{"compound": "clean (0001) surface of ruthenium", "system": "tetrakis(dimethylamido)hafnium adsorbed on a full inhibitor layer of isopropanol (bound by iPrOH → C3H7O* + ½ H2; 3.8 per nm²), less one molecule per cell,, 1.57 nm² cell, gas at 10 Pa", "method": "transition-state theory on r2SCAN+rVV10", "remark": "not checked against measurements; it binds more strongly between the inhibitors; rates may be too high at low temperature; the inhibitors move aside, over an unknown barrier; with estimated vibrations", "log10(θ) at adsorption-desorption equilibrium for the intact molecule, 250 °C, reactions ignored": -7.3}
{"compound": "amorphous SiO2 with 4.1 OH per nm²", "system": "HfCl4 adsorbed on a full inhibitor layer of (3-aminopropyl)triethoxysilane (bound by APTES + H* → SiC7H18NO2* + C2H6O; 1.4 per nm²), less one molecule per cell,, 1.45 nm² cell, gas at 10 Pa", "method": "transition-state theory on rev-vdW-DF2//r2SCAN+rVV10", "remark": "not checked against measurements; one patch of a glass that a learned potential made; the slab has a lower form; with estimated vibrations", "log10(θ) at adsorption-desorption equilibrium for the intact molecule, 250 °C, reactions ignored": -0.1}
{"compound": "amorphous Si3N4 with 4.3 NH2 and 4.3 NH per nm²", "system": "HfCl4 adsorbed on a full inhibitor layer of acetylacetone (enol) (bound by Hacac + NH2* → C5H7O2* + NH3; 3.4 per nm²), 1.16 nm² cell, gas at 10 Pa", "method": "transition-state theory on ωB97M-V//r2SCAN+rVV10", "remark": "not checked against measurements; one patch of a glass that a learned potential made; the slab has a lower form; with estimated vibrations", "log10(θ) at adsorption-desorption equilibrium for the intact molecule, 250 °C, reactions ignored": -1.0}
{"compound": "clean (110) surface of tungsten", "system": "HfCl4 adsorbed on a full inhibitor layer of trimethoxy(phenyl)silane (bound by SiPh(OMe)3 → SiC9H13O3* + ½ H2; 1.3 per nm²), 1.48 nm² cell, gas at 10 Pa", "method": "transition-state theory on rev-vdW-DF2//r2SCAN+rVV10", "remark": "not checked against measurements; the inhibitors move aside, over an unknown barrier; with estimated vibrations", "log10(θ) at adsorption-desorption equilibrium for the intact molecule, 250 °C, reactions ignored": -2.0}